We ran r2SCAN on Tl2Zr3OF12 [R-3m] and found that its static dielectric constant ε0 is 15.5.

We ran r2SCAN and HSE06 on AgNb2O6 [P21/c] and found that its static dielectric constant ε0 is 36.8.

We ran r2SCAN+U and HSE06 on Sr3FeScO6 [R-3c] and found that its static dielectric constant ε0 is 18.1.

When iron(II) titanate [P1] is calculated with r2SCAN+U and HSE06, the static dielectric constant ε0 is 20.4.